DFT (r2SCAN) gives RbCuHfSe₃ in P2₁/m, no. 11 a largest principal value of the r2SCAN BTE lattice thermal conductivity tensor at room temperature of 2.29 W/(m K). r2SCAN+U predicts that BiNi₂BP₂O₁₀ in P2₁/m, no. 11 has a formation energy per atom of -2.13 eV per atom. DFT (r2SCAN) gives the RbTl₂NbO₄(011) surface in Imm2, no. 44 (remark: perhaps lowered by a distortion) a specific surface energy of 0.32 J m-2. isotropic Eliashberg theory in r2SCAN predicts that BaCd in Pm-3m, no. 221 has a superconducting critical temperature T_c (isotropic Migdal–Eliashberg, r2SCAN) of 0.3 K. r2SCAN+U gives K3Mn2F7 in I4/mmm a cell volume per atom of 15.7 A^3/atom. Boltzmann equation in r2SCAN, with Sn's mass set to 72.6 gives Pb₃SnO₈ in Immm, no. 71 (temperature: 300, mass of: Sn, mass: 72.6) (remark: without scattering by electrons) an orientation-averaged phonon thermal conductivity at room temperature from the Boltzmann transport equation using r²SCAN and a modified mass for one element of 12.61 W/(m K), a maximum directional κ_L at room temperature from the r2SCAN phonon Boltzmann transport equation with one element's mass modified of 14.36 W/(m K), a lattice thermal conductivity along the least conductive direction at room temperature (BTE, r2SCAN, one element's atomic mass modified) of 10.76 W/(m K), a ratio of maximum to minimum directional lattice thermal conductivity at room temperature from the Boltzmann transport equation with r2SCAN and an altered atomic mass for one element of 1.33, a direction-averaged κ_L at room temperature without isotope scattering (r2SCAN phonon BTE, modified atomic mass for one element) of 12.65 W/(m K) and a lattice thermal conductivity along the a axis at room temperature from the Boltzmann transport equation in r2SCAN with the atomic mass of one element changed of 14.36 W/(m K). full matrix elements in PBEsol, on HSE06's bands predicts that 1T-tin(IV) selenide in P-3m1, no. 164 has a μ_e from full e–ph matrix elements of 92 cm²/(V s). DFT (r2SCAN) gives Tb2SeS2 in Pnma (remark: 4f moments left out) a total magnetic moment per atom of 0.00 μ_B/atom.